First-principles data

According to rev-vdW-DF2, SiH4 adsorbed on Ir(211) precovered with 1.6 acac per nm² (1.82 nm² cell, acac: acetylacetonate) (remark: the layer rearranges into a lower form than its reference; it may split as it lands; the search may have missed a lower arrangement of the layer) has a d_Si–H of the adsorbed species of 1.49 Å.